DFT results

compound & symmetry & case & functional & remark & result \\
\hline
Ti & Im-3m, cubic & - & GGA-PBEsol & - & density of states within about 0.2 eV of the Fermi energy 2.154 states/eV per atom; mean magnitude of the group velocity on the Fermi surface 3.117 10⁵ m/s; total energy relative to the hexagonal close-packed (A3) phase 102.8 meV atom⁻¹ \\
GeC & P3m1, trigonal & under biaxial strain of -4.5% in the (0001) plane & GGA-PBEsol & - & effective mass of electrons 0.69 m_e \\
Ni$_2$PdCo & R3m, rhombohedral & - & DFT-LDA & - & V/N 11.2 Å3/atom \\
HgBr & I4/mmm, tetragonal & uniaxial strain ε = -0.8% along [100] & optB88-vdW & doubtful & directional harmonic mean hole mass ⟨1/m$_h$*⟩⁻¹ 0.677 m_e \\